Calculated properties

Q: What does rev-vdW-DF2 give for neutral oxygen at an interstitial site in CV2 (P-3m1, No. 164) (supercell of 27 atoms)?
A: The density of states within about 0.4 eV of the Fermi level is 0.549 states/eV per atom.

Task: estimate the MACE-MPA-0 (machine-learned potential) result for a (10-10)-oriented VTaC2 surface (R-3m, No. 166) (film 5.3 angstroms in thickness).
Answer: surface energy 2.81 J/m2

Task: estimate the DFT (PBE) result for a neutral missing strontium atom in tetragonal strontium nickel molybdate (supercell of 40 atoms).
Answer: net spin moment of the cell 6 μB and largest spin moment on one atom 1.253 μB

Q: What does DFT (PBE) give for Si2CGe (Pmn21, No. 31) (remark: doubtful: it includes the strain energy of another functional's geometry)?
A: The formation energy is 0.19 eV/atom.